Simulation summary

According to r²SCAN+rVV10, the reaction Ge-H* + GeH4 → Ge-GeH3* + H2 on Ge(100)-2×1:H, with a single H on every dimer atom (supercell area of 1.28 nm²) (remark: other bonds change too) has a length of the new Ge-Ge bond in the product of 2.42 Å.